compound, space group, system, lab value, method, result
Al3Ti8O16, P-4m2, "wavelength: 633, thickness: 10", -, DFT-r2SCAN, reflectivity at 633 nm 15 %; −ε_1/ε_2 at 633 nm 0.00; lightness L* 51; CIE a* -9; colour coordinate b* 18; metric chroma (C*) 20
Ba3PdO4, Cmcm, -, -, the Bethe-Salpeter equation (on r2SCAN's bands), BSE-calculated electron–hole binding energy of the lowest-lying spin-singlet exciton 0.679 eV; singlet–triplet energy gap ΔE_ST 396.4 meV; lowest bright exciton oscillator strength for optimally polarised light 1.2 per nm³; total oscillator strength of the first bright excitonic transition 0.38 per nm³; energy difference ΔE between the first non-dark singlet state and the lowest singlet state 169 meV; energy offset ΔE of the lowest optically bright exciton from the lowest singlet state 169 meV
ZnBe3Se4, I-42m, -, -, r2SCAN with spin-orbit coupling, CBM k-linear spin-splitting strength (r2SCAN+SOC) 0.00 eV Å; Rashba contribution to the spin texture at the conduction band edge (r2SCAN) 0.00 %; valence-band-edge valley splitting calculated with r²SCAN 0.000 meV
HfCo7, P4/mmm, -, -, DFT-r2SCAN, density 10.38 g/cc; ΔE vs. competing phases 83 meV atom⁻¹; cohesive energy E_c 4.96 eV/atom; DOS at E_F 0.51 per eV per atom
HfMoTeSe3, P-3m1, "temperature: 300, bands: hse06", -, "Boltzmann transport with scattering in proportion to the density of states (r2SCAN's bands fitted to HSE06's, with spin-orbit coupling)", thermopower of the undoped material at 300 K with DOS-proportional scattering 156 μV/K
Ca, I4/mmm, -, -, DFT-r2SCAN, "plasma energy ħω_p (r2SCAN) 4.88 eV; r2SCAN resistivity of a square wire of width 8 nm at 300 K 26.6 μΩ-cm; ρ_ph(77 K) from Ziman's formula with r2SCAN 1.96 μΩ-cm; Drude momentum relaxation time at T = 300 K calculated with r²SCAN 22.6 fs; r2SCAN relative temperature coefficient of the electron-phonon resistivity, d(ln ρ)/dT, at 300 K 0.343 % per K; resistivity ratio of the least conductive to the most conductive direction at the r2SCAN level 1.02"
cubic BN, -, -, "density = 3.47 g/cm³ (zinc blende (c-BN)), cohesive energy = 309 kcal/mol (cubic, four-coordinate structure)", DFT-r2SCAN, density 3.50 g/cc; ΔE vs. competing phases 59 meV atom⁻¹; cohesive energy E_c 6.81 eV/atom
Ba4SrO5, I4/m, -, -, DFT-r2SCAN, density 5.82 g/cc; ΔE vs. competing phases 15 meV atom⁻¹; cohesive energy E_c 5.20 eV/atom